DFT results

1. first transition state in the aqueous cleavage of the Si-H bond of Si(SiH3)2F-H (a cluster model of silicon) by water (helped by NH3), 3 further explicit waters, etchant at 1 mol/L, associative path; at this point: Si-O forms and H transfer: B3LYP-D4/C-PCM Si–H_LG distance (LG: leaving group) 1.485 angstrom, magnitude of the imaginary wavenumber 793 cm-1, incipient Si–O bond length 2.005 angstrom, angle between the incoming and leaving groups at the reaction center 85 deg